Calculated properties

rev-vdW-DF2 gives SiH3 adsorbed on Ru/Si-terminated CsCl-type RuSi(110) precovered with 16.5 Ru per nm² (0.97 nm² cell) (remark: the program warned about an electronic state) a shortest Si-Ru distance (adsorbate Si, surface Ru) of 2.36 Å, a shortest H-Ru distance (adsorbate H, surface Ru) of 1.68 Å and a longest silicon-hydrogen bond length in the adsorbate of 1.80 Å.